* double perovskite cesium sodium lanthanum chloride: r2SCAN+rVV10 atomic volume 32.4 Å^3/atom